The etch step CH3F(g) → CH3 (on 1 Pt) + F (on 1 Pt) (CH3F breaking its C-F bond) on bare Pt(111) (1.07 nm² cell) was studied in r2SCAN+rVV10 (remark: its electronic state is in doubt), where its Bader charge of the reacting Pt atom in the activated complex equals 0.21 e, its Bader charge of the reacting C atom in the activated complex equals 0.08 e and its Bader charge of the reacting F atom in the activated complex equals -0.56 e.